rev-vdW-DF2 predicts that Ga₄In₂Te₅Se (Cm) (biaxially strained by -1.5% in the (010) plane) has a volume per atom of 30.6 A^3/atom.
PET-OMAD-S (machine-learned potential) predicts that PtPdZr₁₀ (C2/m) has a ΔHf of -0.28 eV per atom.
GGA-PBEsol predicts that Cr₉W₄ (R3̄m) (remark: without LO-TO splitting) has a highest-frequency Γ mode without LO–TO splitting of 428 cm-1.
r²SCAN predicts that Sr3Mg2Ag2P4 (P-3m1) has a ΔHf of -1.00 eV per atom.
GGA-PBEsol gives Cu₅Zn₂Ni (Pmmm) a ΔHf of -0.06 eV per atom.
vdW-DF-cx gives SrZn2O3 (Immm) a B0 of 127 GPa.
LDA predicts that Ir₃Mo (I4/mmm) has a D(E) averaged from about 0.2 eV below to about 0.2 eV above EF of 0.881 states/eV per atom and an average vF of 4.602 10⁵ m/s.
AM05 predicts that tungsten monoboride (I4₁/amd) (lattice fixed to that of MnB) has a D(E) averaged from about 0.2 eV below to about 0.2 eV above EF of 0.230 states/eV per atom.
PET-OMAD-S (machine-learned potential) gives ZnPbSeTe (P3m1) (remark: without LO-TO splitting) a highest-frequency Γ mode without LO–TO splitting of 201 cm-1.
GGA-PBEsol gives BaLuCuFeO5 (P4mm) (+0.75% uniaxial strain along [110]) (remark: not the ground state) a magnetic moment of 0.48 Bohr magnetons per atom.
MS-B86bl predicts that Rh₂FeHf₃ (P4/mmm) (under biaxial strain of +2.4% in the (001) plane, other dimensions fixed) (remark: doubtful) has a magnetic moment of 0.17 Bohr magnetons per atom.
GGA-PBEsol predicts that ordered CdPb₂Se₁.₅S₁.₅ (P1) (lattice fixed to that of Cd₂Hg₄Se₃S₃) (remark: doubtful) has a hole effective mass (harmonic mean over directions) of 0.594 m₀.